First-principles data

compound; space group; functional; result
HfTeSe4; P2/m; r2SCAN+rVV10 shifted to the HSE06 gap; "refractive index at 589 nm (nearly perpendicular to the bc plane) 3.77; refractive index at 589 nm (at 4° from c) 5.26; refractive index at 589 nm (along b) 5.80"
CaCu2O2; I41/amd; r2SCAN; "electrons per atom (filled shells, Cu 3d) 9.6; band centre from the valence band top (filled shells, Cu 3d) -1.96 eV; electrons per atom (filled shells, O 2p) 5.3; band centre from the valence band top (filled shells, O 2p) -4.47 eV"
GdBiI6; C2; r2SCAN+rVV10; net magnetic moment 0.9 μB/atom
gamma-brass Ir2Zn11; -; r2SCAN; "absorption of a small sphere in water (400 to 700 nm) 11 μm²/μm³; absorption of a small sphere in water (700 to 1350 nm) 5.8 μm²/μm³"
C12H16CaN12O16Rb2; C2/m; r2SCAN+rVV10; "field gradient Vzz (Rb) -0.49 ×10²¹ V/m²; field gradient's asymmetry (Rb) 0.59; quadrupole coupling size (Rb) 1.59 MHz; highest NQR line (Rb) 0.841 MHz; field gradient Vzz (Ca) 1.98 ×10²¹ V/m²; field gradient's asymmetry (Ca) 0.68"
AcCoNbO6; C2; r2SCAN+U; distance to the next valence band of its spin 0.08 eV
CsNbBr6; C2/c; r2SCAN+rVV10; "energy above hull 0.0 meV/atom; cohesive energy 3.38 eV/atom; density 4.51 g/cm³"
K3Au3Bi2; R-3m; r2SCAN+rVV10; "mean Bader charge (K) 0.77 e; mean Bader charge (Au) -0.49 e; mean Bader charge (Bi) -0.41 e"
Ba2LaVO6; Fm-3m; r2SCAN + spin-orbit coupling; "valence split off energy 0.018 eV; valence spin splitting 0.00 meV; valence spin splitting coefficient α 0.00 eV Å; conduction spin splitting 0.00 meV; conduction spin splitting coefficient α 0.00 eV Å"
Ba2AgAu2; C2/m; r2SCAN; computed band gap with spin-orbit coupling 0.00 eV
Tl2CuInF6; Fm-3m; HSE06; computed band gap 2.2 eV
Ba2CrZrO6; I4/mmm; r2SCAN+U shifted to the HSE06 gap; "refractive index at 589 nm (across c) 2.44; refractive index at 589 nm (along c) 2.20"
Hf2Ni6Al; P-3m1; r2SCAN; "states at Fermi level with spin-orbit coupling 0.43 per eV per atom; cohesive energy with spin-orbit coupling 5.24 eV/atom"
C12H19NO6; P21; r2SCAN+rVV10; "electron mass (along b) 2.1 m_e; electron mass (at 11° from a) 30 m_e; electron mass (at 11° from the normal to the ab plane) 43 m_e"
NiPdSe; Pnma; r2SCAN; "plasma frequency 3.31 eV; rms Fermi velocity 3.33 ×10⁵ m/s; resistivity times mean free path 16.2 ×10⁻¹⁶ Ω m²; lowest plasma frequency 2.76 eV; highest plasma frequency 3.93 eV; resistivity times mean free path along best axis 12.2 ×10⁻¹⁶ Ω m²"
CuInZrS3; P21/m; r2SCAN; "electrons per atom (filled shells, Cu 3d) 9.7; band centre from the valence band top (filled shells, Cu 3d) -2.49 eV; electrons per atom (filled shells, In 5s) 1.8; band centre from the valence band top (filled shells, In 5s) -3.20 eV; electrons per atom (filled shells, In 5p) 0.9; electrons per atom (filled shells, Zr 4d) 2.7"